First-principles data

crystal & space group & case & method & remark & γ$_{surf}$ [J m-2] \\
\hline
tetragonal Li$_6$S$_2$Se(101) surface & I4/mmm, No. 139 & 11.9 Å thick & vdW-DF & doubtful: it includes the strain energy of another functional's geometry & 0.57 \\
CaInF6 & Fm-3m & (001) surface, 12.9 Å film & r2SCAN & - & 0.30 \\
RuAl2 & I4/mmm & (001) surface, 4.2 Å film & MACE-MPA-0 (machine-learned potential) & - & 1.72 \\
rhombohedral V$_2$GaC(11$\bar{2}$0) surface & R3m, No. 160 & 7.2 Å thick & MACE-MPA-0 (machine-learned potential) & - & 2.57 \\
YIr3 & C2/m & (100) surface, 4.3 Å film & optPBE-vdW & doubtful: it includes the strain energy of another functional's geometry & 2.06 \\
hexagonal La$_2$Cu$_3$Si(10$\bar{1}$0) surface & P6$_3$/mmc, No. 194 & 14.3 Å thick & vdW-DF3-opt1 & doubtful: it includes the strain energy of another functional's geometry & 1.18 \\
Ca2MgPt2 & Immm & (100) surface, 8.6 Å film & HSEsol & doubtful: it includes the strain energy of another functional's geometry & 1.07 \\
GdO2 & C2/m & (010) surface, 5.8 Å film & SevenNet-l3i5 (machine-learned potential) & - & 1.10 \\
rhombohedral Cs2InBiI6(10-10) slab & R-3 & 10.2 Å film & PBEsol & - & 0.14 \\
Sc6AgTe2 & P-62m & (10-10) surface, 20.2 Å film & r2SCAN & - & 0.96 \\
orthorhombic rhodium monogermanide(001) surface & Pnma, No. 62 & 6.5 Å thick & PET-OMAD-S (machine-learned potential) & - & 1.68 \\
hexagonal Y$_3$CuAl$_3$Si$_2$(10$\bar{1}$0) surface & P$\bar{6}$2m, No. 189 & 17.8 Å thick & PET-OMAD-S (machine-learned potential) & - & 1.28 \\
monoclinic La$_2$Fe$_2$Al$_2$C(010) surface & C2/m, No. 12 & 6.3 Å thick & PBEsol & - & 1.74 \\
tetragonal MgLaY(100) surface & I4mm, No. 107 & 3.7 Å thick & r2SCAN & - & 0.97 \\
monoclinic Sc$_2$Pd$_3$Au$_4$(001) surface & C2/m, No. 12 & 8.0 Å thick & PET-OMAD-S (machine-learned potential) & - & 1.61 \\
hexagonal Fe$_3$As(0001) surface & P6$_3$/mmc, No. 194 & 10.5 Å thick & HSE06 & doubtful: it includes the strain energy of another functional's geometry & 1.17 \\